Calculated properties

1H-CaAlSi, +1% (0001) biaxial strain / r²SCAN / minimum optical phonon frequency ω_min at the Γ point (imaginary modes negative): 121.9 1/cm
Ga2 In1 O6 Sc1 (#164) / PBEsol / minimum optical phonon frequency ω_min at the Γ point (imaginary modes negative): 95.26 1/cm / relative permittivity ε_r (electronic contribution, averaged over directions): 4.515 / long-wavelength refractive index n_∞ averaged over polarisation directions: 2.125 / birefringence Δn (n_e − n_o): -0.016
2H-GaAs, under 1 GPa pressure / bond-order (force field) / minimum optical phonon frequency ω_min at the Γ point (imaginary modes negative): 93.29 1/cm
Cu1 Ga1 O8 W2 (#3) / MACE-MPA-0 (machine-learned potential) / minimum optical phonon frequency ω_min at the Γ point (imaginary modes negative): 90.95 1/cm
Cu1 Fe1 O7 V2 (#5) / MACE-MPA-0 (machine-learned potential) / minimum optical phonon frequency ω_min at the Γ point (imaginary modes negative): -29.60 1/cm
Cs2 F6 Si1 (#225) / PBEsol / minimum optical phonon frequency ω_min at the Γ point (imaginary modes negative): 61.16 1/cm / relative permittivity ε_r (electronic contribution, averaged over directions): 2.053 / long-wavelength refractive index n_∞ averaged over polarisation directions: 1.433 / birefringence Δn (n_e − n_o): 0.000; vs observed: refractive index 1.391 (cubic, at 589 nm)
Mo1 Si2 (#180), in the unit cell of CrSi2 / SevenNet-l3i5 (machine-learned potential) / minimum optical phonon frequency ω_min at the Γ point (imaginary modes negative): 105.5 1/cm
ordered LuTa0.5Nb0.5O4 (#3) / MACE-MPA-0 (machine-learned potential) / minimum optical phonon frequency ω_min at the Γ point (imaginary modes negative): 84.80 1/cm
Se3 Sr1 Zr1 (#194) / PET-OMAD-S (machine-learned potential) / minimum optical phonon frequency ω_min at the Γ point (imaginary modes negative): -67.76 1/cm
TaNbP2 (P-6m2), at 4 GPa / r2SCAN+rVV10 / minimum optical phonon frequency ω_min at the Γ point (imaginary modes negative): 193.0 1/cm
Mg2 O3 Zn1 (#164), uniaxial [0001] strain of -3%, laterally clamped / rigid-ion Morse (force field) / minimum optical phonon frequency ω_min at the Γ point (imaginary modes negative): 174.9 1/cm
Br3 Cl3 Na2 Os1 (#42) / MACE-MPA-0 (machine-learned potential) / minimum optical phonon frequency ω_min at the Γ point (imaginary modes negative): -47.35 1/cm
3R-WS2, +2% (10-10) biaxial strain / PBE+D3(BJ) / minimum optical phonon frequency ω_min at the Γ point (imaginary modes negative): 289.8 1/cm
Se5 V2 (#139) / PET-MAD-S 1.6 (machine-learned potential) / minimum optical phonon frequency ω_min at the Γ point (imaginary modes negative): 37.93 1/cm
Mo2 Si6 W1 (#21), -1% axial strain in the [100] direction / PET-MAD-S 1.6 (machine-learned potential) / minimum optical phonon frequency ω_min at the Γ point (imaginary modes negative): 172.4 1/cm
ordered CdS0.5Se0.5 (#156), +0.5% axial strain in the [0001] direction / PBEsol / minimum optical phonon frequency ω_min at the Γ point (imaginary modes negative): 37.28 1/cm